Computed values

r²SCAN+D4 run on O (space group Cmcm, No. 63), 1.5 GPa finished: volume = 10.7 Å³ per atom
vdW-DF2 run on NiCdLa4O4 (space group Cmmm, No. 65) finished: volume = 23.5 Å³ per atom
BEEF-vdW run on Pd4Cu (space group Fmmm) finished: volume = 15.1 Å³ per atom
AM05 run on Al5PtNbTi (space group Pmm2, No. 25) finished: volume = 15.4 Å³ per atom